Simulation summary

formula	system	functional	remark	result
As dangling bond (backed by two Ga and one Al) with O in place of the As near the interface of Al2O3 on As-terminated GaAs(001)	1.0 Å into the GaAs from interface 2, the lower As-terminated (001) face of GaAs against Al2O3	HISS	one site in one model; not checked against measurements	passivation reaction energy (negative if exothermic) exchanging atoms with O2 molecules and grey As (Fermi level at mid-gap of GaAs) -1.66 eV
gas-phase oxidative addition Ru(acac)2(CO) + CH3OH → RuH(CH3O)(acac)2(CO)	acac: acetylacetonate	r²SCAN-D4//ωB97X-D3(BJ)	the same calculation in ωB97M-V missed its lab check on transition metals' reaction enthalpies; a species has a lower, rearranged form	ΔH_rxn at 298 K 48.1 kJ mol⁻¹
amorphous SiO2 with a surface OH density of 4.1 nm⁻²	band of the antisymmetric C-H stretch of CH3 bonded to Si (4 modes per cell) at the reacting site after the step O-H* + SiMe3(NC4H8) → O-SiMe2(NC4H8)* + CH4, 1.5 nm² cell	r²SCAN+rVV10	such values missed their lab check in r2SCAN+rVV10; one small patch, and a learned potential made the glass; the product may have lower forms	ω_harm (lowest mode of the band) 3098 cm⁻¹; harmonic vibrational frequency of the band's highest mode 3109 cm⁻¹
c-boron nitride	Zn_i, neutral, 1e20 defects/cm³	PBEsol (partly with r²SCAN force constants) + T-matrix and Boltzmann transport	the same calculation in r2SCAN missed its lab check; from a small supercell, whose images affect the defect strongly	phonon thermal conductivity at room temperature including only the defect's force-constant perturbation and not its mass 248 W m-1 K-1
decomposition of Si3H8* to SiH3SiH2* + SiH3* on Si-terminated NbSi2(10-12) with an overlayer of 13.7 Si atoms nm⁻²	1.53 nm² cell	r²SCAN+rVV10//rev-vdW-DF2	the same calculation in rev-vdW-DF2 missed its lab check on clean surfaces' barriers; the layer has a lower arrangement that the search missed	transition-state energy relative to the adsorbed reactant 0.83 eV; reverse activation barrier from the separately adsorbed products 2.09 eV; Ea,app (from the gas-phase reactant) 0.28 eV
subsurface interstitial P under the Ru(10-10) surface	1.4 P atoms/nm², most stable site 2.15 to 4.3 Å deep	RPBE on rescaled rev-vdW-DF2 geometries	the same calculation in rev-vdW-DF2 missed its lab check on pure metals; metastable, as a structure with a displaced host atom lies over 1 eV lower	absorption energy of P relative to PH3(g) − 3/2 H2(g) (negative = exothermic) 3.03 eV; energy with respect to surface-adsorbed P 5.21 eV
interstitial O in non-crystalline In-Ga oxide of metal ratio In:Ga = 1:5	at a site where it rests at charge 0 as a peroxide ion, with O bonded to Ga at 1.97 Å, Ga at 2.01 Å, and O bonded to Ga at 1.95 Å, In at 2.23 Å, Fermi level at the conduction band minimum, against ½O2	r2SCAN meta-GGA	a learned potential made the glass; not checked against measurements, and a related check on crystals missed; one site in one model	ΔEf (charge -2) -1.22 eV
bare h-La2O3(0001)	Mo atom (bonded to 6 F, and to O of the surface) of intact adsorbed MoF6, coverage 0.83 per nm²	r²SCAN ΔSCF on r²SCAN+rVV10 geometries	not checked against measurements; partly dissociated, with a bond stretched by over 18%; at best metastable, as a reacted form is lower; a bond of the surface opens; less sure for a transition metal in a compound	Mo 3d5/2 binding-energy shift excluding final-state relaxation, relative to Mo coordinated to 6 F in gaseous MoF6 -2.76 eV